[PBEsol on HSE06 geometries] hafnium zirconate (HfZrO4) (Pc, #7), Al_{Hf}-F_{O} pair, polar orthorhombic phase, Hf and Zr in alternate (001) planes, charge -1, spin 1/2, on the O site with 2 Hf and 1 Zr at a mean 2.11 Å, about C1 symmetry, nucleus: Zr with 6 O at 2.05 to 2.25 Å and 1 F at 2.56 Å, with the most spin (remark: not checked against measurements): ⁹¹Zr nuclear quadrupole coupling constant (NQCC) = -55.9 MHz
[r2SCAN on HSE06 geometries] monoclinic zirconium(IV) oxide, Se_{O} center, charge +1, spin 1/2, on the O site with 3 Zr at a mean 2.09 Å, about C1 symmetry, nucleus: Zr with 6 O at 2.03 to 2.25 Å and 1 Se at 2.95 Å, 2.95 Å from the atom with the most spin (remark: this charge is never the stable one): ⁹¹Zr nuclear quadrupole coupling constant (NQCC) = -47.0 MHz, atomic spin population (Voronoi partitioning) = 0.026 electrons